Calculated properties

LAK on r2SCAN geometries gives an O atom (bonded to 1 In, 1 Ga and 1 Zn; 2.71 Å from the defect) at an O vacancy (charge 0; the missing O was bonded to 1 In, 1 Ga and 1 Zn; nearest metals Zn at 1.6 Å, Ga at 1.8 Å, In at 2.5 Å, Zn at 2.6 Å and In at 3.1 Å) in low-density non-crystalline InGaZnO₄ (mass density 5.24 g/cm³) (remark: such values missed their lab check; a learned potential made the glass) a quadrupole coupling C_Q of ¹⁷O of 4.25 MHz.